At the r2SCAN on HSE06 geometries level, Al-site Zn in 2H-aluminum nitride (charge 0, spin 1/2, about C3v symmetry, nucleus: Al with 4 N at 1.87 to 1.90 Å, 1.9 Å from the atom with the most spin, mean of 3 alike) shows a ²⁷Al quadrupolar coupling constant of 4.49 MHz and a Voronoi atomic spin population ρ of -0.003 electrons. According to HSE06, a defect pair of O-site C and Al-site Y in corundum (aluminum oxide) (charge -1, spin 1/2, about C1 symmetry, nucleus: Al with 5 O at 1.88 to 2.09 Å and 1 C at 1.96 Å, 1.96 Å from the atom with the most spin) has a ²⁷Al quadrupolar coupling constant of -14.0 MHz, an EFG asymmetry parameter η of 0.10, a Voronoi atomic spin population ρ of 0.006 electrons, a s-orbital spin population in the atom's PAW sphere of -0.002 electrons, an integrated p spin density inside the atomic PAW sphere of -0.001 electrons and a d-orbital spin population in the atom's PAW sphere of 0.003 electrons.